Simulation summary

Within DFT-LDA, Cd-doped wurtzite ZnO with Cd on 8.33% of cation sites ((0001) film, ε_xx = ε_yy = +1%, single SQS cell (Zn₄₄Cd₄O₄₈)) (remark: the same calculation in HSE06 missed its lab check) is found to have a calculated band gap (counting any defect levels) of 0.65 eV.
Within GGA-PBEsol, CdS (No. 186) (wurtzite, (0001)[1-100] shear, all other stress components relaxed) is found to have a τ_true(γ = 1.4%) of 0.21 GPa, a τ_true(γ = 3.5%) of 0.53 GPa, a τ_true(γ = 7%) of 1.03 GPa, a τ_true(γ = 10.5%) of 1.51 GPa, a τ_true(γ = 14%) of 1.92 GPa and a τ_true(γ = 17.5%) of 2.27 GPa.
the reaction Co(acac)2* → Co(CH3C(O)CHC(CH2)O)(acac)* + H* on Si-terminated CoSi2(111) precovered with 8.1 H per nm² (1.49 nm² cell, acac: acetylacetonate) was studied in optB88-vdW//rev-vdW-DF2 (remark: the same calculation in rev-vdW-DF2 missed its lab check on clean surfaces' barriers; the layer has a lower arrangement that the search missed), where its forward activation barrier from the adsorbed reactant equals 0.58 eV, its apparent activation energy relative to the gas-phase reactant equals -1.68 eV and its E_TS(covered) − E_TS(clean), both relative to the gas phase equals -0.10 eV.
bilayer CdI₂ (parallel, AbC BcA stacking) (stacking written from the bottom layer up, anion sites capitalized) was studied in DFT-LDA (remark: not checked against measurements), where its stacking energy relative to AbC AbC equals 6.30 meV per unit cell, its interlayer distance between facing atomic planes equals 3.316 Å, its interlayer shear mode frequency in the rigid-layer approximation equals 11.9 1/cm and its interlayer breathing mode of rigid layers equals 23.4 1/cm.